Computed values

Compound, Functional, Main peak of electron energy loss by TDDFT [eV]
spinel Si3N4, time-dependent r2SCAN, 26.7